First-principles data

formula & symmetry & system & functional & remark & a_iso(²⁷Al) [MHz] & ²⁷Al anisotropic hyperfine constant b (A∥ = a + 2b) [MHz] \\
\hline
wurtzite AlN & P63mc, #186 & S at the N position adjacent to Sc at the Al position, charge 0, spin 1/2, about Cs symmetry, nucleus: Al with 3 N at 1.85 to 1.87 Å and 1 S at 2.19 Å, 3.8 Å from the atom with the most spin & DD-PBE0 on HSE06 geometries & the isotropic part lacks core polarization & 53.2 & 3.42 \\